HSE06 on r2SCAN geometries run on amorphous InGaZnO4 (cooled at 3 K/ps), O atom (bonded to 2 In and 2 Zn; 2.88 Å from the defect) at interstitial H (charge -1; as H on metal; nearest metals Zn at 1.6 Å, Ga at 2.0 Å, Zn at 2.2 Å, Zn at 2.8 Å and Ga at 2.9 Å) (remark: such values missed their lab check; a learned potential made the glass; usually not the lowest form at this charge) finished: quadrupole coupling C_Q of ¹⁷O = 3.94 MHz